Simulation summary

compound  space group  system  method  remark  result  observed
B2 CoFe  -  +0.8% uniaxial strain along [001]  LDA  -  density of states within about 0.2 eV of the Fermi level 0.940 states/eV per atom; mean Fermi velocity 3.080 10⁵ m/s; spin polarisation near the Fermi level -64.92 %; largest spin moment on one atom 2.529 μB; energy relative to the unstrained cell 0.195 meV/atom; uniaxial stress, positive in tension 0.806 GPa  unstrained CoFe (Pm-3m): ordered moment 2.9 μB (for Fe, ordered alloy, neutron diffraction and magnetometer)
intermetallic V2ReRu  Fm-3m  on the lattice of Ta2ReRu  PBE  doubtful  spin polarisation near the Fermi level 9.89 %  -